DFT results

We ran rev-vdW-DF2 on Hf substituting for Zr in Zr2PdAl in P4/mmm (1 in 16) and found that its N(E) within ~0.4 eV of EF is 0.758 states/eV per atom.
When S_P in MgNiP in P6₃/mmc (site fraction 1/8) is calculated with TPSS, the N(E) within ~0.4 eV of EF is 0.442 states/eV per atom.
We ran r2SCAN meta-GGA on Ru substituting for Fe in Zr2Nb3Fe in R-3m (1 in 4) and found that its N(E) within ~0.4 eV of EF is 0.861 states/eV per atom.
We ran r2SCAN+rVV10 on LaYNi₇ in R3m and found that its N(E) within ~0.4 eV of EF is 0.836 states/eV per atom, its spin polarization around the Fermi energy is -35.11 % and its highest spin moment of any atom is 0.476 μ_B.
We ran GGA-PBEsol on Cu_Pd (q = 0) in Pd₂CuIn₄ in R-3m (supercell of 28 atoms) and found that its N(E) within ~0.4 eV of EF is 0.420 states/eV per atom.
When Nb_Ta in TaSn₃SSe₇ in P3m1 (site fraction 1/4) is calculated with r2SCAN+SOC, the N(E) within ~0.4 eV of EF is 0.200 states/eV per atom.
When Zr5Pt3 in P-4m2 is calculated with SCAN, the N(E) within ~0.4 eV of EF is 0.680 states/eV per atom.
We ran GGA-PBEsol on B substituting for P (site 1 of 2) in MgPtP in Pmc21 (1 in 8) and found that its N(E) within ~0.4 eV of EF is 0.237 states/eV per atom.